Simulation summary

We ran PET-MAD-S 1.6 (machine-learned potential) on the neutral Ta vacancy (V_Ta) (next to 3 C and 3 N) in C2N3Ta4W in Cm (30-atom supercell, referenced to the pure elements) and found that its ΔE_f is 4.03 eV.